Calculated properties

## thermal ALD of ZrSi2 on Si-terminated ZrSi2(021) (axes c < a < b) from ZrCp2Cl2, then SiHCl3, then H2, doses: 10 Pa for 2 s then 100 Pa for 10 s then 100 Pa for 10 s, with 5 s purges
a mean-field microkinetic model on RPBE//rev-vdW-DF2 (worse than guessing on published processes) results
remark: this model missed its lab check; the model has no sink for the precursor's carbon, so any that stays limits growth; some by-products' volatility is assumed; no growth of ZrSi2; that may be false, as this functional puts deposition too far uphill
net Si growth per cycle (400 °C): 0.00 atoms/nm²
net Zr growth per cycle (400 °C): 0.00 atoms/nm²